Calculated properties

Al_Si in MoSi<sub>2</sub>(112) (tetragonal phase, Si termination, depth 0.5 Å) by BEEF-vdW on rescaled rev-vdW-DF2 geometries (remark: the same calculation in rev-vdW-DF2 missed its lab check on pure metals) -> substitutional energy of Al at the Si site (μ_Al and μ_Si from the pure solids) -0.02 eV, energy of the impurity at this site relative to the same kind of site 4.4 Å deep (negative means more stable here) -0.19 eV
zincblende GaP (F-43m), sodium replacing gallium, charge -2, no free-carrier scattering, 1e20 defects/cm³ by PBEsol (partly with r²SCAN force constants) + T-matrix and Boltzmann transport (remark: the same calculation in r2SCAN missed its lab check on dopants that give free carriers) -> mean inverse phonon lifetime at 0.5 THz from the defect mass difference alone 0.0049 ns⁻¹, mean inverse phonon lifetime at 1 THz from the defect mass difference alone 0.083 ns⁻¹, mean inverse phonon lifetime at 1.5 THz from the defect mass difference alone 0.47 ns⁻¹, mean inverse phonon lifetime at 2 THz from the defect mass difference alone 1.9 ns⁻¹, mean inverse phonon lifetime at 3 THz from the defect mass difference alone 22 ns⁻¹
a-In–Ga–Zn–O with cation ratio In:Ga:Zn = 1:1:2, O atom (bonded to 2 In and 2 Zn; 3.34 Å from the defect) at interstitial H (charge +1; as a hydroxyl; nearest metals Zn at 2.6 Å, In at 2.6 Å, In at 2.8 Å, Zn at 2.8 Å and Ga at 3.0 Å) by LAK on r²SCAN geometries (remark: such values missed their lab check; a learned potential made the glass; the sign means little, as η is near 1) -> ¹⁷O quadrupole coupling constant (C_Q) -3.47 MHz
4H-SiC(0001), with one OH on each top Si atom, reaction O-H* + MoO2Cl2 → O-MoOCl2(OH)*, 0.98 nm² cell, gas at 10 Pa by transition-state theory on HSE06-D3(BJ)//r²SCAN+rVV10 (remark: r2SCAN+rVV10 missed its lab check on sticking probabilities; a higher saddle may lie on the way; a lower path may exist; an unconfirmed saddle; on the hexagonally stacked one of this polytype's two terraces; the product can fall back, so it assumes a further step that takes 1 s; with estimated vibrations) -> log10(r<sub>net</sub> / s⁻¹) per site at 150 °C, competing reactions neglected -15.4, log10(r<sub>net</sub> / s⁻¹) per site at 250 °C, competing reactions neglected -12.9, log10(r<sub>net</sub> / s⁻¹) per site at 350 °C, competing reactions neglected -12.5, log10(r<sub>net</sub> / s⁻¹) per site at 450 °C, competing reactions neglected -12.9
bare Ru(0001) surface, trimethylaluminium adsorbed on a full inhibitor layer of butanethiol (bound by BuSH → C4H9S* + ½ H2; 5.7 per nm²), 1.57 nm² cell by transition-state theory on r²SCAN+rVV10 (remark: not checked against measurements; with estimated vibrations) -> activation energy for molecular desorption from the Arrhenius equation at 250 °C 0.34 eV, log10 of the prefactor of molecular desorption in s⁻¹ at 250 °C 15.9, base-10 logarithm of the rate constant for desorption of the intact molecule in s⁻¹ at 150 °C 11.9, base-10 logarithm of the rate constant for desorption of the intact molecule in s⁻¹ at 250 °C 12.7
bare Mo(110) surface, reaction MoO2(acac)2 → C10H13MoO6* + H* (by C-H scission; MoO2(acac)2 = bis(acetylacetonato)dioxomolybdenum) at a full inhibitor layer of bis(dimethylamino)dimethylsilane (bound by SiMe2(NMe2)2 → SiC6H17N2* + ½ H2; 2.0 per nm²), 1.54 nm² cell, gas at 10 Pa by transition-state theory on rev-vdW-DF2//r²SCAN+rVV10 (remark: not checked against measurements; the inhibitors move aside, over an unknown barrier; with estimated vibrations) -> log10 of the reactive uptake coefficient at 250 °C -7.8
interstitial B at the θ-CuAl<sub>2</sub> (101)[010] symmetric tilt grain boundary, 4.34 solute atoms per nm² by LAK + Landauer transport (remark: the same calculation in r2SCAN missed its lab check on pure metals' clean boundaries; a lower structure of the clean boundary exists; the solute changed the boundary's structure; may not be converged) -> additional specific resistance due to the solute 0.281 fΩ m², specific resistance 0.957 fΩ m², mean electron reflectivity 47.8 %, G/A (Landauer) 0.4993 ×10¹⁵ S/m²
rutile GeO2 (P42/mnm) by r²SCAN -> on-site spring constant k<sub>min</sub> of oxygen in the most compliant direction 7.6 eV/Å², intermediate principal on-site spring constant k<sub>mid</sub> of oxygen 22.4 eV/Å², largest eigenvalue of the on-site force-constant matrix of O 30.5 eV/Å²
a-In–Ga–Zn–O with cation ratio In:Ga:Zn = 3:1:2, O atom (bonded to 3 In and 1 Zn; 2.86 Å from the defect) at interstitial H (charge -1; as H on metal; nearest metals Ga at 1.8 Å, In at 1.8 Å, Zn at 2.9 Å, In at 3.0 Å and In at 3.3 Å) by r²SCAN (remark: such values missed their lab check; a learned potential made the glass; usually not the lowest form at this charge) -> ¹⁷O quadrupole coupling constant (C_Q) 1.50 MHz, η (EFG) 0.49
Ga<sub>2</sub>O<sub>3</sub> (amorphous), O atom (bonded to 3 Ga; 2.50 Å from the defect) at interstitial H (charge +1; as a hydroxyl; nearest metals Ga at 2.4 Å, Ga at 2.5 Å, Ga at 2.8 Å, Ga at 3.3 Å and Ga at 3.3 Å) by r²SCAN (remark: such values missed their lab check; a learned potential made the glass; includes a lasting rearrangement of the glass) -> ¹⁷O quadrupole coupling constant (C_Q) 5.80 MHz, η (EFG) 0.31
the Σ31 (651)[-111] symmetric tilt grain boundary in CsCl-type NiAl by GGA-PBEsol (remark: not checked against measurements; a lower structure may exist; may depend on the cell's size) -> work of separation, W<sub>sep</sub> 2.81 J m-2
(001) silicon with a Si<sub>4</sub>O<sub>5</sub>N<sub>2</sub> overlayer, Si dangling bond (backed by three Si, a centre of the Pb family) near the interface, 0.9 Å into the Si from interface 1, total charge +1, reaction: Si-H → bare Si + H in a nearby bond by r²SCAN (remark: one path at one site in one model; the products have a lower arrangement; the same calculation in HSE06 missed its lab check) -> energy of the final state relative to the neutral passivated site alone and a hole at the valence edge of Si 1.80 eV
HfZrO4 (Cmmm), Au on Zr's site by G0W0@r²SCAN + r²SCAN relaxation energies (remark: spin-orbit coupling matters here, and is left out; less sure for a partly filled d or f shell; a charge may not be stable; the host's gap may be too narrow; not converged with the cell's size; not checked against measurements) -> trap level E<sub>t</sub> − E<sub>v</sub> (+1/0) 1.83 eV, trap level E<sub>t</sub> − E<sub>v</sub> (0/-1) 1.75 eV
SiHF* on Ir(111) by rev-vdW-DF2 -> d<sub>min</sub>(Si–Ir), adsorbate Si to surface Ir 2.36 angstrom, F–Si bond distance in the adsorbate 1.62 angstrom, Si–H bond distance in the adsorbate 1.50 angstrom
amorphous Al<sub>2</sub>O<sub>3</sub> surface at a coverage of 7.2 OH per nm², C atom (bonded to H and 2 C; one of 5 alike) of intact adsorbed benzaldehyde, coverage 0.90 per nm² by HSE06 ΔSCF on r²SCAN+rVV10 geometries (remark: not checked against measurements; one small patch, and a learned potential made the glass; the surface is metastable, as it has a lower form; less sure, as electrons probably drifted into a level that the hole pulls down) -> core-level C 1s binding-energy shift (relative to C bonded to H and 2 C in gaseous benzaldehyde, 1.39 and 1.39 Å from its heavy neighbours) -0.02 eV
Lu–Tl pair (neutral atoms, isolated), lowest electronic state found, classical scattering by the repulsive part of the potential, by centre-of-mass energy by scalar-relativistic ωB97M-V (remark: not checked against measurements) -> momentum-transfer cross section at 100 eV 5.81 Å², momentum-transfer cross section at 300 eV 3.76 Å², momentum-transfer cross section at 1000 eV 2.22 Å², momentum-transfer cross section at 3000 eV 1.30 Å²